Task: estimate the r2SCAN result for CaNiO₃ in R-3c.
Answer: magnetization M 0.00 Bohr magnetons per atom

Task: estimate the r2SCAN, for the best-conducting or the mean polarisation result for Sr₄NiAg in Pmc2₁.
Answer: first plasmon energy Ep (best-conducting or mean polarisation) 4.92 eV